Simulation summary

Sr<sub>2</sub>H<sub>3</sub>B<sub>5</sub>O<sub>11</sub> in C2, F replacing O (site 6 of 6), 1 of 22 replaced
functional: TM
remark: doubtful: it includes the strain energy of another functional's geometry
substitution energy: 3.81 eV

HfCoGe in P4/nmm, Ga replacing Ge, 1 of 8 replaced
functional: PBEsol
substitution energy: 0.66 eV

SC16 gallium arsenide, P replacing Ga, 1 of 16 replaced
functional: r2SCAN
substitution energy: 1.59 eV

Ge<sub>2</sub>Sb<sub>4</sub>Se<sub>3</sub>Te<sub>5</sub> in Cm, P replacing Se (next to 3 Sb), 1 of 9 replaced
functional: r2SCAN+rVV10
substitution energy: 0.87 eV